Computed values

r2SCAN run on Ag2AlBO4 (I-4) finished: net spin moment = 0.00 μ_B/atom
r2SCAN+rVV10 run on Cs2Cd3TeS3 (Pna21), (100) surface finished: ionisation energy = 3.10 eV
r2SCAN run on Ag3Er7Os4 (P4/mmm), neutral Os vacancy (VOs) (remark: 4f moments left out) finished: net moment change per monovacancy (ΔM_vac) = 0.00 μB
r2SCAN run on Cd16HgMg7O32Zn8(001) surface (C2/m) finished: surface energy = 0.71 J/m²
r2SCAN run on NiPdW (Pmmn) finished: atomic volume = 13.5 Å³ per atom
HSE06 run on Na8GdGa6Ge5O24(CH4)(BH4) (P2) finished: calculated band gap E_g = 4.67 eV
r2SCAN run on FeOs(211) surface (Pm-3m) finished: surface energy = 3.07 J/m²
r2SCAN+rVV10 run on K3Rh9In3Sn8 (R-3m) finished: ΔE_f = -0.41 eV/atom
r2SCAN+rVV10 run on chalcopyrite As2BeSi finished: atomic volume = 18.8 Å³ per atom
r2SCAN run on Hf4Mo4Re3Cu (P3m1) finished: average energy of a set of vacancies = 3.19 eV
r2SCAN run on Ca2Ni3 (R-3m) (remark: the magnetic order is undecided) finished: net spin moment = 0.10 μ_B/atom
r2SCAN run on DyTm3O6 (Ibca), neutral O vacancy (remark: 4f moments left out) finished: net moment change per monovacancy (ΔM_vac) = 0.00 μB
r2SCAN run on B2FeIr5Th2 (P4/mbm) (remark: the magnetic order is undecided) finished: net spin moment = 0.00 μ_B/atom
r2SCAN run on Ta3NbNi2 (Fd-3m), (211) surface, no spin finished: surface energy = 2.46 J/m²
r2SCAN run on LiAlC (F-43m) finished: crystal density = 2.61 g cm⁻³, ΔE vs. competing phases = 30 meV atom⁻¹, cohesive energy per atom = 4.47 eV/atom
r2SCAN run on CaPaSb2 (I41/amd), (101) surface finished: surface energy = 0.73 J/m²
r2SCAN+rVV10 run on Cs2WO4 (Pnma) finished: atomic volume = 22.6 Å³ per atom
r2SCAN+rVV10 run on As2Cd2Sr (P63/mmc) finished: rigidity modulus = 28 GPa, modulus of elasticity in tension = 71 GPa
G0W0 with the Bethe-Salpeter equation (from r2SCAN) run on Ca3Cd2O5 (C2/m) (remark: estimated for the indirect exciton, with the direct one at 3.75 eV) finished: calculated G0W0+BSE optical gap = 3.21 eV
the study of a defect (r2SCAN+rVV10, along one configuration coordinate) run on BrHf2IN2 (P21/m), C substitutional on N (CN) finished: RT width of the acceptor PL band = 0.39 eV, Huang–Rhys parameter S of the defect center = 7.5
optB86b-vdW run on S3Si2 (R-3) finished: barrier height for layer gliding = 1.21 meV Å⁻²
r2SCAN+U run on MgO2V (Fd-3m), neutral vanadium vacancy (Vac_V), V-rich finished: defect formation enthalpy ΔH_f = 0.88 eV
r2SCAN run on Al2BeN4Si (I-4), neutral N vacancy (VN), N-rich finished: defect formation enthalpy ΔH_f = 6.05 eV
r2SCAN run on SbClF2 (Ama2) finished: atomic volume = 21.9 Å³ per atom
r2SCAN+rVV10 run on KSi (I41/acd) finished: crystal density = 1.90 g cm⁻³, ΔE vs. competing phases = 10 meV atom⁻¹, cohesive energy per atom = 3.01 eV/atom
HSE06 run on O27SiSr26 (R3m) finished: calculated band gap E_g = 2.16 eV
r2SCAN run on CoPt(021) surface (Cmcm) finished: work function φ = 4.55 eV
r2SCAN run on RhSn16Sr32 (Im-3m) finished: ΔE_f = -0.69 eV/atom
r2SCAN+rVV10 run on Nb3S3Se (P21/m) finished: ΔE_f = -1.25 eV/atom
HSE06 run on KLaSe2 (R-3m) finished: calculated band gap E_g = 2.99 eV
DD-r2SCANH with spin-orbit coupling run on α-PbO2-type germanium(IV) oxide finished: calculated band gap E_g = 5.15 eV; vs measured: GeO2 (rutile, P42/mnm): band gap 4.68 eV
r2SCAN run on NbP4Si2(0001) surface (P63/mmc) finished: surface energy = 0.04 J/m²